DFT results

| crystal | symmetry | method | ωLO,max [1/cm] |
|---|---|---|---|
| Mo₃O₁₄P₂Sr | P2₁/m | r2SCAN+U and HSE06 | 1219 |
| Ni₅O₆ | C2/m | r2SCAN+U and HSE06 | 642 |
| Ca2PN3 | Cmce | r2SCAN meta-GGA | 1111 |
| O₂SeSr₂TeZn₂ | P3m1 | r2SCAN meta-GGA | 594 |
| Be₃BrLi₄O₁₂P₃ sodalite | - | r2SCAN meta-GGA | 1153 |
| TiMnRhSi | F-43m | r2SCAN meta-GGA | 399 |
| Al₂InN₃ | Cc | r2SCAN meta-GGA | 834 |
| BaSrHfZrO6 | P21 | r2SCAN meta-GGA | 810 |
| InNd₃S₆ | Pnnm | r2SCAN meta-GGA | 388 |
| Sb2TeSe2 | R-3m | r2SCAN and r2SCAN+rVV10 | 185 |
| GaLa₃MnS₇ | P6₃ | r2SCAN and HSE06 | 393 |
| Sr6N2Te3 | I4/mmm | r2SCAN and r2SCAN+rVV10 | 473 |